Calculated properties

SiOCH model surface of methylated a-SiO₂ (2.8 Si-CH₃/nm², 1.4 OH/nm²), tetrakis(dimethylamido)hafnium adsorbed on a full inhibitor layer of acetic acid (bound by AcOH + OH* → C2H3O2* + H2O; 0.7 per nm²), 1.45 nm² cell, gas at 10 Pa; transition-state theory on ωB97M-V//r2SCAN+rVV10 (remark: not checked against measurements; one patch of a glass that a learned potential made; the slab may have a lower form; with estimated vibrations); log₁₀ of the equilibrium fractional surface coverage of the undissociated molecule at 250 °C, reactions excluded: -7.5